Calculated properties

* Sc3RuAl3Sn2 (P-62m), Lu substituting for Sc, 1 in 9: DFT-HSE06 density of states within about 0.4 eV of the Fermi level 0.195 states/eV per atom
* As₄In₇N₂P (Imm2): SevenNet-0 (machine-learned potential) shear modulus (Hill average) 15.75 GPa, Young's modulus (Hill average) 43.21 GPa, Poisson's ratio (Hill average) 0.372, Vickers hardness (empirical estimate) 2.378 GPa
* lead uranium cobalt oxide Pb₂UCoO₆ (Fm-3m): PBEsol+SOC (remark: doubtful) density of states within about 0.4 eV of the Fermi level 0.538 states/eV per atom, largest spin moment on one atom 0.466 μB, largest orbital moment on one atom, in size 0.400 μB
* FrGaP (Immm): DFT-HSE06 density of states within about 0.4 eV of the Fermi level 0.088 states/eV per atom
* indium telluride In₂Te₅ (C2/m), 2D slab, 2-layer stack: r²SCAN+D3(BJ)-ATM cleavage energy 0.27 J/m²
* rutile MgF2 (P42/mnm), (101) surface, 12.8 Å film: TM (remark: doubtful: it includes the strain energy of another functional's geometry) surface energy 0.97 J/m²
* platinum vanadium telluride PtV₂Te₆, 2D slab: MS-B86bl work function 4.87 eV
* Ir-Rh-Al compound IrRhAl₄ (C2/m): PBEsol+DMFT largest lasting moment of a d shell in the paramagnet 0.021 μB, largest instantaneous moment of a d shell 1.137 μB, mass enhancement of the quasiparticles 1.020